First-principles data

formula; system; method; remark; initial-state O 1s binding-energy shift (relative to its element's mean in the defect-free film) [eV]; initial-state O 1s binding-energy shift (relative to the same atom without the defect) [eV]
amorphous InGaZnO4 (a-InGaZnO4); "O atom (bonded to 2 In and 2 Zn; to 2 In and 1 Zn without the defect; 3.00 Å from the defect) at interstitial H (charge -1; as H on metal; nearest metals In at 1.9 Å, Zn at 2.1 Å, Ga at 2.1 Å, Zn at 2.3 Å and In at 3.1 Å)"; DFT-r2SCAN; "not checked against measurements; a learned potential made the glass; usually not the lowest form at this charge; without the cell's charged background, about 0.2 eV higher per unit of positive charge; with the core hole its sign may differ"; -0.38; -0.05